With r2SCAN+rVV10//rev-vdW-DF2, we obtain for cyclic C(CH2O)CHCHCHCH adsorbed on the Rh(100) surface (remark: the same calculation in rev-vdW-DF2 missed its lab check) a formation energy (against H2O(g), CH4(g) and H2(g)) of 4.82 eV.